DFT results

formula & case & theory & remark & result \\
\hline
the reaction Ti(cyclo[CCHCHCHCH])* → Ti* + cyclo[CCHCHCHCH]* on Si-terminated TiSi(210) (axes b < c < a) & - & rev-vdW-DF2 & this method puts whole depositions too far uphill & ΔrE for separately adsorbed species 1.26 eV \\
clean W(110) surface & reaction EtI → C2H5* + I* (EtI = iodoethane), A = 1.13 nm² per cell & r2SCAN+rVV10 & not checked against measurements & energy change of reaction from isolated reactants to adsorbed products -3.79 eV \\